Computed values

SnAgNaMgS<sub>4</sub> in I-4, #82; r2SCAN meta-GGA; static dielectric constant κ 7.2